Simulation summary

[hybrid DFT (HSE06)] monoclinic In2SrAs2 (space group P2/m): calculated band gap = 0.82 eV
[r²SCAN+rVV10] orthorhombic SnPd2Cs2 (space group Immm): cohesive energy = 2.95 eV/atom
[Meep, on r²SCAN+rVV10] Ag3NbTe4 (space group P-43m), gap: own, wavelength: 365, period: 100, width: 30, height: 150: wire grid's extinction ratio at 365 nm = 20.0 dB, wire grid's transmittance at 365 nm = 69 %
[hybrid DFT (HSE06)] orthorhombic TiTl2O3 (space group Pnma): lattice thermal conductivity along a at 300 K by the Boltzmann equation in HSE06 = 0.73 W/(m K), lattice thermal conductivity along b at 300 K by the Boltzmann equation in HSE06 = 1.47 W/(m K), lattice thermal conductivity along c at 300 K by the Boltzmann equation in HSE06 = 0.77 W/(m K), free path beyond which half of the heat is carried at 300 K by the Boltzmann equation in HSE06 = 2.6 nm, mean lattice thermal conductivity with one isotope of each element at 300 K by the Boltzmann equation in HSE06 = 0.99 W/(m K), share of the heat-carrying phonons' scattering that is by four-phonon collisions at 300 K by the Boltzmann equation in HSE06 = 22.0 %
[Eliashberg theory (on r²SCAN's linear response, with PBEsol's spin-orbit correction)] orthorhombic W2Ta (space group Fmmm): Sommerfeld coefficient γ in r2SCAN, with any correction for spin-orbit coupling = 2.99 mJ/(mol K²), superconducting temperature by anisotropic Eliashberg theory in r2SCAN, with any correction for spin-orbit coupling = 0.0 K, electron-phonon coupling λ in r2SCAN, with any correction for spin-orbit coupling = 0.18, superconducting temperature by isotropic Eliashberg theory in r2SCAN, with any correction for spin-orbit coupling = 0.0 K, product of λ and the phonons' mean square energy = 63.7 meV², logarithmic mean energy of the phonons that couple in r2SCAN, with any correction for spin-orbit coupling = 17.2 meV
[DFT (r2SCAN)] tetragonal Cr3B2 (space group P4/mbm): calculated band gap = 0.00 eV; vs experiment: Cr3B2 (phase not stated): band gap = 0 eV (metallic, no gap)
[DFT (r2SCAN)] monoclinic TiMgN2 (space group P2/c), temperature: 300: lattice thermal conductivity along c at 300 K by the Boltzmann equation in r2SCAN = 7.54 W/(m K)
[DFT-PBEsol] orthorhombic PdGe2 (space group Pnnm): logarithmic mean energy of the phonons that couple = 13.8 meV, London penetration depth without defects = 44 nm, coherence length without defects = 1486 nm, product of λ and the phonons' mean square energy = 127 meV²
[DFT (r2SCAN)] tetragonal In5AgTe8 (space group P-42m): electronic permittivity = 9.36
[DFT (r2SCAN)] rhombohedral Ti8C4N (space group R-3m): width of the hyperbolic range of photon energy = 0.00 eV, chroma C* = 4, lightness L* = 71.9, redness a* = 3, yellowness b* = 3, least plasma energy over polarisations = 1.79 eV
[DFT (r2SCAN)] Mn4RuAl5 (space group Pmmm), (110) surface: work function = 4.68 eV
[r²SCAN, with independent particles] triclinic In3Hg4 (space group P-1): film's extinction coefficient k at 365 nm = 3.30, film's refractive index n at 365 nm = 0.80
[r²SCAN+rVV10] orthorhombic HgPm6S4 (space group Cmcm): volume = 25.3 Å³ per atom
[r²SCAN's bands fitted to HSE06's (with spin-orbit coupling)] orthorhombic ThSe2 (thorium(IV) selenide) (space group Pnma): band gap of the bands used, in HSE06 with spin-orbit coupling = 1.03 eV
[r²SCAN+U] orthorhombic Cr2Mg3O7 (space group Cmc21): magnetic moment = 0.00 μB per atom
[hybrid DFT (HSE06)] monoclinic CdMg2Te3 (space group Cc): calculated least direct gap = 2.70 eV
[DFT (r2SCAN)] cubic CaCu3Ti4O12 (calcium copper titanium oxide) (space group Im-3), (100) surface plane: surface energy = 1.12 J/m²
[a photodiode's simulation (drift-diffusion from r²SCAN+rVV10 and HSE06, with an input set by hand)] chalcopyrite zinc germanium diarsenide, wavelength: 940, thickness: 600, diameter: 5, bias: 1.2, gap: HSE06, bands: hse06, shift: 0.1 (remark: with an input set by hand): photodiode bandwidth = 104.75 GHz, quantum efficiency at 940 nm = 57 %, bandwidth-efficiency product = 59.53 GHz, saturation current density = 42779.2 A/cm²
[DFT (r2SCAN)] cubic Pt7Ru (space group Fm-3m), (111) surface plane: surface energy = 1.72 J/m²
[hybrid DFT (HSE06)] NiAs-type magnesium telluride (space group P63/mmc), temperature: 300: lattice thermal conductivity in its best direction at 300 K by the Boltzmann equation in HSE06 = 3.28 W/(m K), mean lattice thermal conductivity with one isotope of each element at 300 K by the Boltzmann equation in HSE06 = 2.57 W/(m K), share of the heat-carrying phonons' scattering that is by four-phonon collisions at 300 K by the Boltzmann equation in HSE06 = 8.6 %, free path beyond which half of the heat is carried at 300 K by the Boltzmann equation in HSE06 = 11.9 nm, lattice thermal conductivity along a at 300 K by the Boltzmann equation in HSE06 = 2.17 W/(m K), lattice thermal conductivity along b at 300 K by the Boltzmann equation in HSE06 = 2.17 W/(m K)
[r²SCAN with the coupling to phonons] tetragonal Ti5ON4 (space group I4/m), spin-orbit: if heavy: Sommerfeld coefficient γ in r2SCAN, with any correction for spin-orbit coupling = 14.43 mJ/(mol K²)
[DFT (r2SCAN)] rhombohedral KBO2 (potassium metaborate) (space group R-3c): formation energy = -2.47 eV per atom; vs experiment: formation enthalpy = -981.6 kJ/mol (298.15 K)
[hybrid DFT (HSE06)] orthorhombic In2CuAsTe2 (space group Imm2): calculated least direct gap = 0.52 eV
[derived from AMSET without the carriers' screening of phonons (r²SCAN's bands fitted to HSE06's, with spin-orbit coupling), and from the phonons' Boltzmann equation (r²SCAN)] Co2Si-type distrontium germanide: peak figure of merit with holes at 900 K for the lattice scaled from 300 K = 0.68